Simulation summary

r2SCAN + Boltzmann transport gives B27-titanium monoboride (remark: this method missed its lab check) a ρa(373 K), phonon-limited of 34.1 μΩ-cm, a phonon-limited electrical resistivity along b at 373 K of 13.4 μΩ-cm, a c-axis phonon-limited resistivity at 373 K of 29.6 μΩ-cm and an orientationally averaged phonon-limited resistivity at 373 K of 21.8 μΩ-cm.
PBEsol + Boltzmann transport gives tetragonal CaNi₂P₂ [I4/mmm] (remark: the same calculation in r2SCAN missed its lab check) a ρa(373 K), phonon-limited of 21.2 μΩ-cm, a c-axis phonon-limited resistivity at 373 K of 10.7 μΩ-cm and an orientationally averaged phonon-limited resistivity at 373 K of 16.0 μΩ-cm.
RPBE + Boltzmann transport gives hexagonal Au₂InGa₂ [P6₃/mmc] (remark: the same calculation in r2SCAN missed its lab check) a ρa(373 K), phonon-limited of 19.6 μΩ-cm, a c-axis phonon-limited resistivity at 373 K of 35.5 μΩ-cm and an orientationally averaged phonon-limited resistivity at 373 K of 23.0 μΩ-cm.
r2SCAN + Boltzmann transport gives orthorhombic NbPd₂ [Immm] (remark: this method missed its lab check) a ρa(373 K), phonon-limited of 12.7 μΩ-cm, a phonon-limited electrical resistivity along b at 373 K of 13.5 μΩ-cm, a c-axis phonon-limited resistivity at 373 K of 26.4 μΩ-cm and an orientationally averaged phonon-limited resistivity at 373 K of 15.7 μΩ-cm.
PBEsol + Boltzmann transport gives cubic nickel beryllide [Pm3̄m] (remark: the same calculation in r2SCAN missed its lab check; the lattice has imaginary phonons at 295 K in one or more functionals) a phonon-limited electrical resistivity at 373 K of 8.36 μΩ-cm and a phonon-limited electrical resistivity at 673 K of 15.0 μΩ-cm.
r2SCAN + Boltzmann transport gives trigonal Ni₂Ga₃ [P3̄m1] (remark: this method missed its lab check) a ρa(373 K), phonon-limited of 7.86 μΩ-cm, a c-axis phonon-limited resistivity at 373 K of 11.5 μΩ-cm and an orientationally averaged phonon-limited resistivity at 373 K of 8.79 μΩ-cm.
r2SCAN + SOC + Boltzmann transport predicts that alpha-LiBi (remark: the same calculation in r2SCAN missed its lab check) has a ρa(373 K), phonon-limited of 19.2 μΩ-cm, a c-axis phonon-limited resistivity at 373 K of 51.3 μΩ-cm and an orientationally averaged phonon-limited resistivity at 373 K of 24.2 μΩ-cm.
r2SCAN + Boltzmann transport predicts that V2GaC [P63/mmc] (remark: this method missed its lab check) has a ρa(373 K), phonon-limited of 23.5 μΩ-cm, a c-axis phonon-limited resistivity at 373 K of 56.8 μΩ-cm and an orientationally averaged phonon-limited resistivity at 373 K of 29.2 μΩ-cm.
PBEsol + Boltzmann transport predicts that B19 WIr (remark: the same calculation in r2SCAN missed its lab check) has a ρa(373 K), phonon-limited of 12.7 μΩ-cm, a phonon-limited electrical resistivity along b at 373 K of 12.7 μΩ-cm, a c-axis phonon-limited resistivity at 373 K of 13.4 μΩ-cm and an orientationally averaged phonon-limited resistivity at 373 K of 12.9 μΩ-cm.
PBEsol + Boltzmann transport gives D019 Al₃Y (remark: the same calculation in r2SCAN missed its lab check) a ρa(373 K), phonon-limited of 31.6 μΩ-cm, a c-axis phonon-limited resistivity at 373 K of 15.2 μΩ-cm and an orientationally averaged phonon-limited resistivity at 373 K of 23.2 μΩ-cm.
r2SCAN + Boltzmann transport gives ScRuSi [Pnma] (remark: this method missed its lab check; the mean free path is too short for Boltzmann transport to be reliable) a ρa(373 K), phonon-limited of 170 μΩ-cm, a phonon-limited electrical resistivity along b at 373 K of 57.4 μΩ-cm, a c-axis phonon-limited resistivity at 373 K of 89.2 μΩ-cm and an orientationally averaged phonon-limited resistivity at 373 K of 86.9 μΩ-cm.
r2SCAN + Boltzmann transport predicts that TiAl3-type TaPd₃ (remark: this method missed its lab check) has a ρa(373 K), phonon-limited of 11.4 μΩ-cm, a c-axis phonon-limited resistivity at 373 K of 15.8 μΩ-cm and an orientationally averaged phonon-limited resistivity at 373 K of 12.6 μΩ-cm.